DFT results

[r²SCAN+rVV10] triclinic SbSiTe4 [P-1, No. 2]: net moment = 0.0 μB per atom
[LAK] rhombohedral Cs4Al4Si19 [R3c, No. 161]: net moment = 0.0 μB per atom
[r2SCAN] cubic LiHfPtAl [F-43m, No. 216]: net moment = 0.0 μB per atom
[r²SCAN+U] tetragonal SrLuCuFeO5 [P4mm, No. 99]: net moment = 0.0 μB per atom
[r2SCAN] rhombohedral CaBe4SiP2 [R-3m, No. 166]: net moment = 0.0 μB per atom
[r2SCAN] MgCoNi [Imma]: net moment = 0.7 μB per atom
[r²SCAN+rVV10] orthorhombic RuO(NO3)2 [Cmcm, No. 63]: net moment = 0.0 μB per atom
[r2SCAN] hexagonal Ba2CrOsO6 [P63mc, No. 186]: net moment = 0.0 μB per atom
[r²SCAN+rVV10] hexagonal yttrium monocarbide (YC) [P-6m2, No. 187]: net moment = 0.1 μB per atom
[r2SCAN] CsCl-type GdAl [Pm-3m]: net moment = 0.0 μB per atom
[r2SCAN] Mn2MoAl [Fm-3m]: net moment = 1.3 μB per atom
[PBEsol] tetragonal ZrCo4Ge2 [P42/mnm, No. 136] (remark: the magnetic order is undecided): net moment = 0.3 μB per atom
[r2SCAN] tetragonal Ga2MoO6 [P42/mnm, No. 136]: net moment = 0.0 μB per atom
[r2SCAN] Zr2WN4 [P21]: net moment = 0.0 μB per atom
[r2SCAN] tetragonal ScCr2Zn [P4/nmm, No. 129]: net moment = 0.0 μB per atom
[r²SCAN+rVV10] hexagonal AgZnBSe3 [P63/m, No. 176]: net moment = 0.0 μB per atom
[r2SCAN] hexagonal Ga2Si [P63/mmc, No. 194]: net moment = 0.0 μB per atom
[r²SCAN+rVV10] orthorhombic Ru2P2Se [Pmn21, No. 31] (remark: the magnetic order is undecided): net moment = 0.0 μB per atom
[r2SCAN] orthorhombic CuAsS [Imm2, No. 44]: net moment = 0.0 μB per atom
[r²SCAN+U] triclinic Fe4Mo2O9 [P-1, No. 2]: net moment = 0.3 μB per atom
[r²SCAN+rVV10] trigonal K2BaTe2 [P-3m1, No. 164]: net moment = 0.0 μB per atom
[r²SCAN+U+rVV10] triclinic AgFeO(SeO3) [P1, No. 1]: net moment = 0.0 μB per atom
[r2SCAN] MnRuGa [I-4m2]: net moment = 0.0 μB per atom [expt.: MnRuGa (C1_b half-Heusler, F-43m): saturation moment per atom = 0.1 μB]
[r2SCAN] tetragonal Ca2La3Fe2Nb2P2N7 [I4/mmm, No. 139]: net moment = 0.0 μB per atom